formula	case	method	remark	TS electronic energy relative to the isolated reactants (singlet surface, step 1 of 2) [kJ mol⁻¹]
gas-phase ligand exchange Ir(cod)Cp + AlCl3 → Ir(cod)Cl + AlCpCl2	cod: 1,5-cyclooctadiene	PW6B95-D3(BJ) on a saddle from the learned potential OrbMol-v2	not checked against measurements; DFT didn't confirm this saddle	1.5